First-principles data

Ag2Ni3Sn2 (space group C2/m) by WC => electronic DOS in a window of about ±0.2 eV centered on the Fermi energy 0.644 states/eV per atom
Ta3NbN4 (space group C2/c) by DFT (r2SCAN) => volume per atom 11 Å³/atom
TaWSSe3 (space group P3m1, trigonal) by DFT-PBE => electronic DOS in a window of about ±0.2 eV centered on the Fermi energy 0.441 states/eV per atom
BiVTe3, 2D sheet, with the lattice vectors of BiSbTe3 by r²SCAN+D3(BJ) => net spin moment 0.4 Bohr magnetons per atom